{"formula": "Fe2Pt3Co3", "sg": "P4mm, tetragonal", "case": "+0.8% biaxial strain parallel to (001)", "xc": "DFT (PBEsol)", "cell volume per atom [A^3/atom]": 13}
{"formula": "Ti2GaSi", "sg": "P63/mmc, hexagonal", "xc": "r2SCAN meta-GGA", "cell volume per atom [A^3/atom]": 17}
{"formula": "Co2Ni6Si3Ge", "sg": "P3m1, trigonal", "case": "under 10 GPa pressure", "xc": "PET-OMat-S (machine-learned potential)", "cell volume per atom [A^3/atom]": 11}
{"formula": "SnGeSi", "sg": "Imm2, orthorhombic", "xc": "PET-OMat-S (machine-learned potential)", "cell volume per atom [A^3/atom]": 26}